Computed values

crystal; space group; theory; remark; formation energy [eV/atom]
Au₄AgIn₂Sn; Pmm2, orthorhombic; DFT-LDA; doubtful: it includes the strain energy of another functional's geometry; -0.16
Tl₂Ga₂P₂SbAs; Pmm2, orthorhombic; PBE+D3(BJ); doubtful: it includes the strain energy of another functional's geometry; 0.01
MnAuSb; P4/nmm; DFT-LDA; not the ground state; 0.38
SrSc₂NbO₆; R32, rhombohedral; revPBE; doubtful: it includes the strain energy of another functional's geometry; -2.70
Lu₂In₂AlGaN₆; Pm, monoclinic; MACE-MPA-0+D3(BJ) (machine-learned potential); -; -0.87
HfZrO₄; P2₁/c, monoclinic; MACE-MPA-0+D3(BJ) (machine-learned potential); -; -3.64
Ti₃MoN₂; C222, orthorhombic; DFT (PBE); -; -1.07
Ba₂HfZrO₆; P4/mmm, tetragonal; DFT (PBE); doubtful: it includes the strain energy of another functional's geometry; -3.41
GeSSe; P3m1; r2SCAN+D3(BJ); -; -0.24
Au2ClBr; Amm2; DFT (PBE); doubtful: it includes the strain energy of another functional's geometry; 0.11
HgCd₇S₆Se₂; Cm, monoclinic; DFT (PBE); -; -0.59
Y₃AlO₆; Cm, monoclinic; r2SCAN+D3(BJ)-ATM; doubtful: it includes the strain energy of another functional's geometry; -3.56